DFT results

orthorhombic Al₃Cu₂Ba (Cmcm, #63), Zn_{Cu}, on 1 of 8 sublattice sites
functional: DFT (r2SCAN)
density of states N(E) averaged over approximately E_F ± 0.4 eV: 0.249 states/eV per atom

rhombohedral W₄Ti₄C₅ (R3m, #160), B_{C} (site 2 of 3), on 1 of 10 sublattice sites
functional: DFT (PBEsol)
density of states N(E) averaged over approximately E_F ± 0.4 eV: 0.448 states/eV per atom